First-principles data

Q: What does r2SCAN meta-GGA give for Ac2Ti2As2O3 [I4/mmm]?
A: The D$_{calc}$ is 7.34 g/cc, the E$_{coh}$ is 5.99 eV/atom and the D(E$_{F}$) is 0.208 per eV per atom.

Measurements on Tc (P63/mmc) find a density of 11.5 g/cm³ (hex) and a cohesive energy of 7.13 eV per atom (hcp).
Q: What does r2SCAN meta-GGA give for hcp Tc [P63/mmc]?
A: The D$_{calc}$ is 11.45 g/cc, the energy relative to the most stable decomposition products is 0 meV/atom, the E$_{coh}$ is 6.26 eV/atom and the D(E$_{F}$) is 0.90 per eV per atom.